{"compound": "Ti2Nb4N3", "space_group": "#8", "method": "hybrid DFT (HSE06)", "density of states within about 0.2 eV of the Fermi level [states/eV per atom]": 0.268}
{"compound": "NiP2 (nickel diphosphide)", "space_group": "#58", "method": "vdW-DF3-opt2", "density of states within about 0.2 eV of the Fermi level [states/eV per atom]": 0.247}